First-principles data

Within WC, Pd6Si2Ge (space group #174) is found to have a density of states within about 0.4 eV of the Fermi level of 0.229 states/eV per atom.
Within HSE06@PBE, a (11-20) slab of YRbS2 (space group #166) (8.2 Å slab) is found to have an ionization potential of 5.19 eV.